[GGA-PBEsol] Zr2TaFe intermetallic, (110) slab, approx. thickness 9 Å, Co instead of the outermost Fe: mean distance to the nearest neighbour = 2.599 Å, height between the outermost atoms = 6.703 Å, distance from a replaced site to the nearest atom of the rest of the film = 2.456 Å